First-principles data

We ran optB88-vdW//rev-vdW-DF2 on an adsorbed layer of hydrogen atoms on the Si termination of HfSi(210) (lattice constants a > c > b) (1.07 nm² cell) (remark: not checked against measurements; the surface itself rearranges; at best metastable in rev-vdW-DF2) and found that its E$_{form}$ per adsorbate (mean, 23.4 nm⁻², H$_2$(g) reference) is -0.02 eV.
We ran hybrid DFT (HSE06) on interstitial Al (Al$_{i}$) in trigonal LiNbO$_3$ (remark: a lower state may be missing; the guest may have taken a host atom's site; a further charge may be stable; this method missed its lab check) and found that its max. stable charge state q is 3 e.